Simulation summary

Compound & Space group & System & Functional & Remark & Result \\
\hline
As4 Fe1 Si4 & P1, No. 1 & N-on-As substitution, crystallographic site 1a located at 0.76, 0.66, 0.57 & r2SCAN with HSE06 band edges & further charges may be stable & ZPL for capture of a valence-band hole (initial charge state -2) 1.47 eV; Franck–Condon shift for hole capture at charge -2 0.43 eV; mean phonon energy ħω for hole capture at q = -2 18 meV; lower bound on the Huang–Rhys factor S for hole capture in charge state -2 23.2; classical hole capture barrier from the configuration coordinate diagram (initial charge -2) 0.63 eV; vertical emission energy for radiative hole capture by the -2 state 1.04 eV \\
(102) Mn1 Nd1 O1 P1 surface & P4/nmm, No. 129 & MnO-terminated, with P beneath & DFT-r2SCAN & - & surface energy γ 0.93 J/m^2 \\
Ca3GeO & Pnma & neutral O vacancy, O-rich & DFT-r2SCAN & - & defect formation energy 7.29 eV \\
C12H16CaK2N12O16 & C2/m, No. 12 & N antisite on the O site, Wyckoff position 8j (0.2, 0.15, 0.68) & DFT-HSE06 & - & charge-state transition level (+/0) referenced to the VBM 2.03 eV; charge-state transition level (+/0) under the CBM 4.17 eV; charge-state transition level (0/−) referenced to the VBM 2.34 eV; charge-state transition level (0/−) under the CBM 3.86 eV \\
Ge3 O9 Sb2 & P6_3/m, No. 176 & vacant O site, Wyckoff site 6h, x = 0.26, y = 0.19, z = 0.25 & r2SCAN+rVV10 with HSE06 band edges & From another starting structure this defect rearranged the whole cell, so a lower form exists, its energies are upper limits, and its levels may be wrong & ZPL for capture of a valence-band hole (initial charge state -1) 3.45 eV; Franck–Condon shift for hole capture at charge -1 1.07 eV; mean phonon energy ħω for hole capture at q = -1 59 meV; classical hole capture barrier from the configuration coordinate diagram (initial charge -1) 1.32 eV; vertical emission energy for radiative hole capture by the -1 state 2.38 eV; free-to-bound emission linewidth at 300 K (hole capture in charge state -1) 0.66 eV \\
indium monoantimonide & - & neutral vacant Sb site, Sb-rich limit & r2SCAN+rVV10 & - & formation energy without structural relaxation 3.14 eV \\
Bi2 Mn1 Sr1 & I4/mmm, No. 139 & isolated P solute atom & r2SCAN+rVV10 & it replaces Bi & heat of solution ΔH_sol at the solubility limit 0.54 eV; solute misfit volume -15.4 Å³ per solute atom \\
Sc8C4N & R-3m & - & DFT-r2SCAN & - & V/N 15.8 Å³ per atom \\
TaNbC & P3m1 & (0001) surface, ending in Ta over C & DFT-r2SCAN & - & work function 4.94 eV \\
(100) P3 Sb1 Sn2 Zn2 surface & C2, No. 5 & terminated by a half-occupied layer of SbP, with Sn beneath & r2SCAN+rVV10 & - & average surface formation energy 0.81 J/m^2; depth of empty surface states below the conduction band minimum 0.20 eV; mean tensile surface stress τ (in-plane average) 1.3 N/m \\
SnTe0.259S1.741 & P-3m1, No. 164 & disordered solid solution & r2SCAN+rVV10 & - & alloy formation energy relative to the end members 21.0 meV atom⁻¹; interaction parameter Ω 0.280 eV per shared site; density ρ 4.65 g/cm^3; V/V_Vegard − 1 2.3 % \\
(100) Cd1 Ni4 Yb1 surface & F-43m, No. 216 & terminated by a half-occupied layer of Yb, with 2 Ni beneath & DFT-r2SCAN & - & scalar surface stress ½ Tr f (positive if tensile) 1.5 N/m \\